r2SCAN+U+rVV10 gives CdI2-type vanadium diiodide (P-3m1) an averaged V self-IFC of 104 N/m and an averaged I self-IFC of 73 N/m. HSE06 + spin-orbit coupling gives free holes in lithium tetrafluoroborate (P3121) (remark: The holes are so heavy that they may hop rather than move in bands, which the calculation assumes) a Seebeck coefficient at 600 K and a carrier concentration of 1e+18 cm⁻³ of 944 μV K⁻¹, a Seebeck coefficient at 600 K and a carrier concentration of 1e+19 cm⁻³ of 746 μV K⁻¹, a Seebeck coefficient at 600 K and a carrier concentration of 1e+20 cm⁻³ of 548 μV K⁻¹ and a Seebeck coefficient at 600 K and a carrier concentration of 1e+21 cm⁻³ of 350 μV K⁻¹. r2SCAN meta-GGA gives CuSb3(PO4)6 (R3) (at 300 K) a wavenumber below which vibrational modes carry 50% of the heat current of 58 1/cm and a wavenumber below which vibrational modes carry 90% of the heat current of 209 1/cm. r2SCAN meta-GGA predicts that BaMg2InGa (I4mm) has a superconducting Tc (mu* = 0.10) of 0.13 K and a superconducting Tc (mu* = 0.16) of 0.00 K. HSE06 + spin-orbit coupling predicts that free holes in glaserite-type K3LuV2O8 has a Seebeck coefficient at 300 K and a carrier concentration of 1e+18 cm⁻³ of 767 μV K⁻¹, a Seebeck coefficient at 300 K and a carrier concentration of 1e+19 cm⁻³ of 569 μV K⁻¹, a Seebeck coefficient at 300 K and a carrier concentration of 1e+20 cm⁻³ of 370 μV K⁻¹ and a Seebeck coefficient at 300 K and a carrier concentration of 1e+21 cm⁻³ of 170 μV K⁻¹. r2SCAN+rVV10 and r2SCAN gives hafnium tetraiodide (C2/c) an αh of 2.56, an Eb (hole polaron) of 45 meV, a polaron mass for holes of 3.5 m₀ and an averaged LO-phonon energy ELO of 17 meV. HSE06 + spin-orbit coupling gives electrons in the conduction band of lanthanum palladium oxide (La4PdO7) (C2/m) a Seebeck coefficient at 900 K and a carrier concentration of 1e+18 cm⁻³ of -666 μV K⁻¹, a Seebeck coefficient at 900 K and a carrier concentration of 1e+19 cm⁻³ of -468 μV K⁻¹, a Seebeck coefficient at 900 K and a carrier concentration of 1e+20 cm⁻³ of -270 μV K⁻¹ and a Seebeck coefficient at 900 K and a carrier concentration of 1e+21 cm⁻³ of -80 μV K⁻¹. r2SCAN+U predicts that double perovskite La2NiTiO6 has a NN Ti–O separation of 1.96 Å, a NN Ni–O separation of 2.07 Å and a NN La–O separation of 2.40 Å. r2SCAN meta-GGA predicts that copper magnesium selenide (Cu2MgSe2) (R-3m) has a mean vibrational wavenumber of the Cu sublattice of 103 1/cm, a mean vibrational wavenumber of the Mg sublattice of 212 1/cm and a mean vibrational wavenumber of the Se sublattice of 144 1/cm. HSE06 + spin-orbit coupling predicts that holes in Ag2GeO3 (Cmc21) has a Seebeck coefficient at 900 K and a carrier concentration of 1e+18 cm⁻³ of 721 μV K⁻¹, a Seebeck coefficient at 900 K and a carrier concentration of 1e+19 cm⁻³ of 592 μV K⁻¹, a Seebeck coefficient at 900 K and a carrier concentration of 1e+20 cm⁻³ of 396 μV K⁻¹ and a Seebeck coefficient at 900 K and a carrier concentration of 1e+21 cm⁻³ of 211 μV K⁻¹. HSE06 + spin-orbit coupling predicts that free holes in SrZrGeO5 (C2/c) has a Seebeck coefficient at 600 K and a carrier concentration of 1e+18 cm⁻³ of 752 μV K⁻¹, a Seebeck coefficient at 600 K and a carrier concentration of 1e+19 cm⁻³ of 554 μV K⁻¹, a Seebeck coefficient at 600 K and a carrier concentration of 1e+20 cm⁻³ of 355 μV K⁻¹ and a Seebeck coefficient at 600 K and a carrier concentration of 1e+21 cm⁻³ of 158 μV K⁻¹. r2SCAN meta-GGA predicts that thorium nickel silicide (ThNiSi) (I41md) has a superconducting Tc (mu* = 0.10) of 3.3 K and a superconducting Tc (mu* = 0.16) of 1.5 K.